Calculated properties

a Si dangling bond (backed by three Si) near the interface of SiO2 on Si(001) under 1.5% biaxial tension (at a depth of 0.9 Å in the Si from interface 2) was studied in HISS (remark: one site in one model; shallow levels aren't counted), where its stable charge q for E_V ≤ E_F ≤ E_C of Si equals 0.00 e.

the cleavage of the Si–H bond in the Si(GeH3)2(OH)–H cluster model of SiGe by OH⁻ in aqueous solution (with 3 extra explicit water molecules and 1 M etchant, via an associative route) was studied in ωB97M-V/C-PCM//B3LYP-D4 (remark: this method missed its lab check; in ωB97M-V/SMD it lies below a neighboring minimum, so is no barrier from that side), where its relative Gibbs energy of the third transition state (hydrogen transfer, 25 °C, separated reactants = 0) equals 15.8 kJ mol⁻¹.

Within HSE06 on r2SCAN geometries, an O atom (bonded to 1 In, 1 Ga and 1 Zn; 2.91 Å from the defect) at interstitial H (charge -1; as H on metal; nearest metals Zn at 1.7 Å, Zn at 2.1 Å, Ga at 2.5 Å, In at 3.2 Å and Zn at 3.4 Å) in amorphous phase of In-Ga-Zn-O with 1:3:2 cation stoichiometry (remark: such values missed their lab check; a learned potential made the glass; usually not the lowest form at this charge) is found to have a ¹⁷O QCC (C_Q) of 5.77 MHz.

the dissociation of [Cr(OH)2(H2O)4]⁺ into [Cr(OH)3(H2O)3] and H⁺ in aqueous solution was studied in PBE0-D3(BJ)/SMD//B3LYP-D4 with no outer waters and a literature proton hydration energy (remark: the same calculation in ωB97M-V/SMD missed its lab check; the method's mean absolute error on like measurements is 4.1 log units), where its pK_a at 25 °C equals 8.5.

A Ga atom (neighbours O at 1.83, 1.86 and 1.86 Å; nearest metal Zn at 2.88 Å; 1.87 Å from the defect) with the most spin in its sphere at an O vacancy (charge +1; the missing O was bonded to 1 In, 1 Ga and 2 Zn; nearest metals Ga at 1.9 Å, Zn at 2.0 Å, Zn at 2.3 Å, In at 2.5 Å and Zn at 3.0 Å) in melt-quenched amorphous InGaZnO4 (quench rate 3 K/ps) was studied in LAK on r2SCAN geometries (remark: not checked against measurements; a learned potential made the glass; the isotropic part lacks core polarization; this form is never the stable one in HSE06), where its isotropic hyperfine parameter for ⁶⁹Ga equals 1379 MHz, its ⁶⁹Ga principal HFCC (smallest in magnitude) equals 1320 MHz, its ⁶⁹Ga hyperfine tensor eigenvalue of second-largest magnitude equals 1322 MHz and its principal ⁶⁹Ga HFCC (largest in magnitude) equals 1496 MHz.

the gas-phase ion-pair formation e⁻ + Hf(NMe2)2(OEt) → Hf(NMe2)(OEt)⁺ + NMe2⁻ + e⁻ was studied in r2SCAN-D4//ωB97X-D3(BJ) (remark: not checked against measurements), where its thermochemical reaction threshold ΔE(0 K) equals 9.02 eV.

ZrN in Fm-3m was studied in DFT-r2SCAN, where its E_form equals -1.94 eV/atom. Experiment gives it a formation enthalpy of -87 kcal/mol, or -1.89 eV/atom (298 K).

Within ωB97X-D3(BJ), gaseous GaH2(SiMe3) (name: dihydrido(trimethylsilyl)gallium) is found to have a zero-point energy of 3.397 eV.

lanthanum-doped wurtzite AlN (33.3% of cation sites) ((0001) film, ε_xx = ε_yy = +3%, single SQS cell (Al32La16N48)) was studied in HSE06 on r2SCAN+rVV10 geometries (remark: this method missed its lab check), where its computed VBM–CBM gap (counting any defect levels) equals 2.83 eV.

the reaction Al(acac)(CH3)* → Al(CH3)* + acac* on Ru(0001) (acac: acetylacetonate) was studied in harmonic transition-state theory on RPBE//rev-vdW-DF2, where its log10 of the forward rate constant in s⁻¹ at 200 °C equals 1.9, its log10 of the forward rate constant in s⁻¹ at 300 °C equals 4.0, its log10 of the forward rate constant in s⁻¹ at 400 °C equals 5.4 and its log10 of the reverse reaction rate per site in s⁻¹ at unit coverages and 300 °C equals 9.6.

Nb_W in free-standing monolayer 2H-WSe2 under 4% biaxial tensile strain was studied in rev-vdW-DF2 (remark: such values missed their lab check), where its trap level E_t − E_v (0/1+) equals -0.26 eV, its trap depth E_c − E_t (0/1+) equals 1.35 eV, its vacuum-aligned ε(+1/0) equals -5.68 eV, its trap level E_t − E_v (1−/0) equals 0.44 eV, its trap depth E_c − E_t (1−/0) equals 0.65 eV and its vacuum-aligned ε(0/-1) equals -4.98 eV.

Within a collision-limit estimate on r2SCAN-D4//PBE0-D3(BJ), the gas-phase reaction Ir(C5Me5)(chd) → Ir(chd) + C5Me5 (chd: 1,3-cyclohexadiene) (remark: not checked against measurements) is found to have a log10(k∞,max/s⁻¹) at 200 °C of -31.5, a log10(k∞,max/s⁻¹) at 300 °C of -22.2 and a log10(k∞,max/s⁻¹) at 400 °C of -15.7.

Within rev-vdW-DF2 with HSE06 band edges, an interstitial fluorine atom (F_i) in CuAu-ordered Ga0.5Al0.5As (ordered alloy, chemical potentials referenced to the elemental phases) (remark: a lower state may be missing; not checked against measurements) is found to have a defect formation enthalpy with the Fermi energy at midgap of -2.98 eV and an energetically most favorable charge state, Fermi level halfway between VBM and CBM of -1 e.

Within ωB97M-V//ωB97X-D3(BJ), the gas-phase reaction TiHCl3⁻ → TiCl3 + H⁻ (remark: not checked against measurements) is found to have an energy of dissociation at 0 K of 3.96 eV.

substitutional P on the Se site in freestanding 1T-ZrSe2 monolayer was studied in r2SCAN+rVV10 (remark: a shallow level, mostly set by the cell's size; depends on the cell's size; one charge is never the lowest in HSE06 (negative U); such values missed their lab check), where its trap level E_t − E_v (1−/0) equals 0.17 eV, its trap depth E_c − E_t (1−/0) equals 0.67 eV and its vacuum-aligned ε(0/-1) equals -5.82 eV.

An O atom (bonded to 2 In and 2 Zn at 1.93 to 2.22 Å) in amorphous In-Zn oxide (In:Zn = 1:3) (defect-free, quenched sample 3) was studied in r2SCAN with semicore states (remark: such values missed their lab check; a learned potential made the glass; the sign means little, as η is near 1), where its ¹⁷O QCC (C_Q) equals 2.47 MHz.

Within ωB97M-V/SMD//B3LYP-D4, aqueous H2O2 oxidation of the Si–H bond in the SiGe model cluster Si(GeH3)(OH)2–H (multistep oxidation in 1 M etchant with 3 extra explicit solvent waters) (remark: this method missed its lab check) is found to have a Gibbs free energy of the reactant complex relative to the separated reactants at 25 °C of 20.0 kJ mol⁻¹, a Gibbs free energy change for forming the intermediate adduct from the separated reactants at 25 °C of 78.4 kJ mol⁻¹, a G_rel of TS2 (H–O formation + Si–H scission + O–O scission + H transfer, 25 °C, zero at isolated reactants) of 124.2 kJ mol⁻¹ and a Gibbs energy ΔG of the post-reactive complex relative to the reactants at infinite separation (25 °C) of -436.6 kJ mol⁻¹.

Within DD-PBE0, interstitial F in amorphous In-Ga-Zn oxide (In:Ga:Zn = 3:1:1) (at a site where it rests at charge -1 as a fluoride ion, with F bonded to In at 2.15 Å, In at 2.27 Å, In at 2.38 Å, Fermi level at the conduction band minimum, against ½F2) (remark: a learned potential made the glass; not checked against measurements; one site in one model; includes a lasting rearrangement of the glass) is found to have a charged-state formation energy (q = -1) of -2.99 eV.

Br_Al in CuAl2(001) (θ phase, Al termination, depth 4.7 Å) was studied in RPBE on rescaled rev-vdW-DF2 geometries (remark: the same calculation in rev-vdW-DF2 missed its lab check on pure metals), where its Br_Al defect formation energy with chemical potentials fixed by gas-phase HBr minus ½ H2 for Br and the elemental solid for Al equals 2.45 eV.

Within r2SCAN with semicore states, an O atom (bonded to 1 In, 1 Ga and 1 Zn at 1.85 to 2.08 Å) (the higher in coupling of 2 such) in amorphous phase of In-Ga-Zn-O with 3:1:2 cation stoichiometry (pristine structure from quench run 6) (remark: such values missed their lab check; a learned potential made the glass) is found to have a ¹⁷O QCC (C_Q) of 5.11 MHz.

Interstitial W in monoclinic HfO2 in P21/c (charge +1, spin 1/2, about C1 symmetry) was studied in DD-PBE0 on HSE06 geometries, where its total hafnium spin population equals 0.07 electrons, its total oxygen spin population equals 0.24 electrons and its total tungsten spin population equals 0.69 electrons.

Within CCSD(T)//PBE0-D3(BJ), the gas-phase reaction GaMe2(hfac) → GaMe2 + hfac (hfac: hexafluoroacetylacetonato) (remark: not checked against measurements) is found to have a reaction enthalpy for bond cleavage at 298 K of 480.7 kJ mol⁻¹.

Within ωB97M-V//ωB97X-D3(BJ), the product complex of the gas-phase ligand exchange Mo(N(CH3)2)4 + SiH2Cl2 → Mo(N(CH3)2)3Cl + SiH2ClN(CH3)2 (2S+1 = 1) (remark: not checked against measurements) is found to have an enthalpy at 298 K with respect to the infinitely separated reactants of -84.0 kJ mol⁻¹.

Within ωB97M-V//ωB97X-D3(BJ), the gas-phase fragmentation pathway [NiF]⁺ → [F]⁺ + Ni (remark: not checked against measurements) is found to have an energy of dissociation at 0 K of 12.69 eV.

Within PBE0-D3(BJ)//ωB97X-D3(BJ), the gas-phase ion-pair formation e⁻ + AlMe(OEt) → AlMe⁺ + OEt⁻ + e⁻ (remark: not checked against measurements) is found to have a thermochemical reaction threshold ΔE(0 K) of 9.47 eV.

A Ga atom (bonded to 4 O at 1.81 to 1.87 Å) in amorphous phase of In-Ga-Zn-O with 3:2:1 cation stoichiometry (pristine structure from quench run 1) was studied in DFT-r2SCAN (remark: such values missed their lab check; a learned potential made the glass), where its NQCC C_Q for Ga-71 equals -15.5 MHz and its EFG asymmetry parameter η equals 0.60.

Within r2SCAN-D4/SMD//B3LYP-D4, the aqueous reaction Si(NH2)2F-NHSiH3 + F⁻ (Si–N cleavage, SiN_x cluster model) (1 further explicit water, etchant at 1 mol/L, associative path) (remark: this method missed its lab check; with so few waters the separated reactants lie too high, so the etchant seems too reactive) is found to have a Gibbs free energy of the reactant complex relative to the separated reactants at 25 °C of 7.0 kJ mol⁻¹, a ΔG_TS1 relative to the sum of the isolated reactants (Si–F bond making, T = 25 °C) of 21.1 kJ mol⁻¹, a Gibbs free energy change for forming the intermediate adduct from the separated reactants at 25 °C of -30.2 kJ mol⁻¹, a free energy of the second transition state (Si–N bond breaking and hydrogen transfer) with respect to the isolated reactants at 25 °C of 54.4 kJ mol⁻¹ and a Gibbs energy ΔG of the post-reactive complex relative to the reactants at infinite separation (25 °C) of -46.6 kJ mol⁻¹.

a free-standing (010) film of 6 cation layers cut from monoclinic (P21/c) ZrO2 (with 1 × (O added as a peroxide) on each face per 27 Å² cell) was studied in r2SCAN+rVV10 (remark: not checked against measurements), where its expansion (+) or contraction (−) of the 1–2 cation layer spacing relative to bulk (numbering starts at the outermost layer, both faces averaged) equals -8.5 %, its expansion (+) or contraction (−) of the 2–3 cation layer spacing relative to bulk (numbering starts at the outermost layer, both faces averaged) equals 1.8 % and its expansion (+) or contraction (−) of the 3–4 cation layer spacing relative to bulk (numbering starts at the outermost layer, both faces averaged) equals -0.6 %.

the H2O2-induced oxidation in water of the In–P linkage in an In(OH)2(H2O)–PH2 cluster representing InP (multistep oxidation in 1 M etchant with 3 extra explicit solvent waters) was studied in ωB97M-V/C-PCM//B3LYP-D4 (remark: this method missed its lab check; includes the metal's uptake of water; the metal may hold too few waters), where its Gibbs free energy of the reactant complex relative to the separated reactants at 25 °C equals -30.2 kJ mol⁻¹, its Gibbs energy of the first intermediate relative to the separated reactants (with the bond whole and no new group other than water on the metal after the oxidant has split, 25 °C) equals -301.2 kJ/mol, its Gibbs energy of the second intermediate relative to the separated reactants (with the bond whole and no new group other than water on the metal after the oxidant has split, 25 °C) equals -328.1 kJ/mol, its free energy of the In–O bond-forming transition state TS3 relative to the isolated reactants at 25 °C equals -307.6 kJ mol⁻¹, its Gibbs energy of the third intermediate relative to the separated reactants (with the bond whole and a new group other than water on the metal after the oxidant has split, 25 °C) equals -328.8 kJ/mol and its G_rel (TS4, In-O formation, 25 °C, zero at separated reactants) equals -311.1 kJ mol⁻¹.

Within r2SCAN+rVV10//rev-vdW-DF2, the reaction (EtCp)* → cyclo[C(CHCH3)CHCHCHCH]* + H* on Si-terminated IrSi(011) (axes b < a < c) (remark: not checked against measurements) is found to have a ΔE of reaction with adsorbates at infinite separation of -0.27 eV.

Within rev-vdW-DF2//r2SCAN+rVV10, the reaction SiH3* + H* → SiH2* + H2(g) (elimination from an adsorbed fragment; the group's H leaves with the other site's H) at the two atoms of one dimer (Si-SiH3 and Si-H) on H/Si(001)-(2×1), H-covered everywhere but the reaction site (A = 2.36 nm² per surface cell) (remark: not checked against measurements; the path's product lies well above the lowest) is found to have a ΔE(ads. products), pre-desorption reaction energy of 2.61 eV.

Within r2SCAN+rVV10 with HSE06 band edges, an interstitial nitrogen atom (N_i) in 2H-MoSe2 (atoms exchanged with reservoirs of the pure elements) (remark: a lower state may be missing; not checked against measurements) is found to have a defect formation enthalpy with the Fermi energy at midgap of 2.48 eV and an energetically most favorable charge state, Fermi level halfway between VBM and CBM of -1 e.